crystal & space group & method & result \\
\hline
ScZr$_2$TaC$_4$ & No. 10 & DFT-r2SCAN & imaginary part of the interband dielectric function at 3 eV 12; imaginary part of the interband dielectric function at 5 eV 9.6 \\
Sr$_2$Ag$_3$In$_4$Ge & No. 115 & DFT-r2SCAN & imaginary part of the interband dielectric function at 0.5 eV 72; imaginary part of the interband dielectric function at 0.75 eV 62; imaginary part of the interband dielectric function at 1 eV 26; imaginary part of the interband dielectric function at 1.25 eV 18; imaginary part of the interband dielectric function at 1.5 eV 23; imaginary part of the interband dielectric function at 2 eV 13 \\
Ta2V3Mn & R-3m & DFT-r2SCAN & imaginary part of the interband dielectric function at 3 eV 20; imaginary part of the interband dielectric function at 5 eV 14 \\
Y$_2$RhAl$_3$ & No. 166 & DFT-r2SCAN & imaginary part of the interband dielectric function at 0.5 eV 61; imaginary part of the interband dielectric function at 0.75 eV 57; imaginary part of the interband dielectric function at 1 eV 46; imaginary part of the interband dielectric function at 1.25 eV 30; imaginary part of the interband dielectric function at 1.5 eV 25; imaginary part of the interband dielectric function at 2 eV 14 \\
Hf$_4$AuAlN$_2$ & No. 187 & DFT-r2SCAN & imaginary part of the interband dielectric function at 3 eV 14; imaginary part of the interband dielectric function at 5 eV 5.7 \\
Ni$_5$PdZn$_6$ & No. 65 & DFT-r2SCAN & imaginary part of the interband dielectric function at 0.5 eV 16; imaginary part of the interband dielectric function at 0.75 eV 19; imaginary part of the interband dielectric function at 1 eV 22; imaginary part of the interband dielectric function at 1.25 eV 21; imaginary part of the interband dielectric function at 1.5 eV 19; imaginary part of the interband dielectric function at 2 eV 14 \\
YZnGa2 & Cmcm & DFT-r2SCAN & imaginary part of the interband dielectric function at 3 eV 20; imaginary part of the interband dielectric function at 5 eV 7.8 \\
Ti3MoC3 & Cmcm & DFT-r2SCAN & imaginary part of the interband dielectric function at 3 eV 16; imaginary part of the interband dielectric function at 5 eV 10 \\
YAu$_2$Zn & No. 225 & DFT-r2SCAN & imaginary part of the interband dielectric function at 0.5 eV 81; imaginary part of the interband dielectric function at 0.75 eV 46; imaginary part of the interband dielectric function at 1 eV 32; imaginary part of the interband dielectric function at 1.25 eV 20; imaginary part of the interband dielectric function at 1.5 eV 11; imaginary part of the interband dielectric function at 2 eV 7.0 \\
ThReI & No. 166 & r2SCAN+rVV10 & imaginary part of the interband dielectric function at 0.5 eV 7.7; imaginary part of the interband dielectric function at 0.75 eV 15; imaginary part of the interband dielectric function at 1 eV 13; imaginary part of the interband dielectric function at 1.25 eV 6.7; imaginary part of the interband dielectric function at 1.5 eV 5.7; imaginary part of the interband dielectric function at 2 eV 9.8 \\
SrLa$_3$Al$_8$ & No. 160 & DFT-r2SCAN & imaginary part of the interband dielectric function at 3 eV 14; imaginary part of the interband dielectric function at 5 eV 7.4 \\
Pd$_3$RhSe$_8$ & No. 166 & r2SCAN+rVV10 & imaginary part of the interband dielectric function at 3 eV 14; imaginary part of the interband dielectric function at 5 eV 4.2 \\
YNiCu$_3$ & No. 63 & DFT-r2SCAN & imaginary part of the interband dielectric function at 3 eV 10; imaginary part of the interband dielectric function at 5 eV 7.0 \\
YTaRu2 & P4/mmm & DFT-r2SCAN & imaginary part of the interband dielectric function at 3 eV 18; imaginary part of the interband dielectric function at 5 eV 12 \\
Ni2Cu2Zn7 & Imm2 & DFT-r2SCAN & imaginary part of the interband dielectric function at 0.5 eV 61; imaginary part of the interband dielectric function at 0.75 eV 38; imaginary part of the interband dielectric function at 1 eV 34; imaginary part of the interband dielectric function at 1.25 eV 29; imaginary part of the interband dielectric function at 1.5 eV 27; imaginary part of the interband dielectric function at 2 eV 16 \\
Nb$_2$CuZn & No. 123 & DFT-r2SCAN & imaginary part of the interband dielectric function at 3 eV 19; imaginary part of the interband dielectric function at 5 eV 6.5 \\